Calculated properties

Si₂GeSn [R3m], neutral Ge-site vacancy (site 1 of 2), 32-atom simulation cell by r2SCAN → mean outward shift of the defect site's first shell of neighbours -0.635 Å, largest shift of a host atom 2.293 Å
ScTi2InC [P4/mmm], neutral In vacancy, 30-atom cell by LDA → density of states within about 0.4 eV of the Fermi level 0.872 states/eV per atom
RuIr [Cm], neutral Ir antisite on the Ru site (site 4 of 5), supercell size: 30 atoms, chemical potential limit: Ir-rich by HSE06 (remark: doubtful: it includes the strain energy of another functional's geometry) → formation energy 0.04 eV
(112̄0)-oriented SrSnTeO₆ surface [P312], 10.7 Å thick film by HISS+SOC → electron affinity 4.20 eV
(010)-oriented double perovskite Sr₂InNbO₆ surface [P2₁/c], 8.6 Å thick film by r2SCAN → calculated smallest direct gap 2.872 eV
Y2RhSi2 [C2/m], (010) surface, 6.3 Å film by r2SCAN+D3(BJ) → density of states within about 0.2 eV of the Fermi level 0.749 states/eV per atom
rock-salt hafnium nitride [Fm3̄m] by r2SCAN → density of states within about 0.4 eV of the Fermi level 0.284 states/eV per atom
(100)-oriented LaAu₂ZnGa surface [I4̄m2], 8.6 Å thick film by OFR2 (remark: doubtful: it includes the strain energy of another functional's geometry) → surface energy 1.10 J/m2
IrBiO4 [P21/c] by r2SCAN+D3(BJ) → density of states within about 0.4 eV of the Fermi level 0.530 states/eV per atom
(112̄0)-oriented Au₆CuSn₁₂ surface [R3̄], 12.1 Å thick film by r2SCAN → mean distance to the nearest neighbour 2.704 Å, distance between the film's outermost nuclei 10.26 Å, shortest distance between two atoms 2.597 Å
Sc6Ru4Ir [Imm2] by HSE06 → volume 17.6 Å³/atom
(101̄0)-oriented CoPtCu₄ surface [P3̄m1], 9.0 Å thick film by PBEsol → surface energy 1.92 J/m2